Simulation summary

| Compound | Case | Method | Remark | Sb 3d5/2 binding energy (referenced to the vacuum level of the adsorbate-free surface, calibrated to one measured line) [eV] |
|---|---|---|---|---|
| α-cristobalite SiO2 (101) with silanol number α_OH = 4.9 nm⁻² (single silanols) | Sb atom (in C4H12N2Sb; bonded to 2 N, and to O of the surface) of the adsorbed product of the step O-H* + Sb(NMe2)3 → O-Sb(NMe2)2* + HNMe2, 0.61 nm⁻² coverage | r2SCAN ΔSCF on r2SCAN+rVV10 geometries | its lab check passed, but had no case like this; its calibration, in a metal, may not carry over; the product may have lower forms; less sure, as electrons probably drifted into a level that the hole pulls down | 535.66 |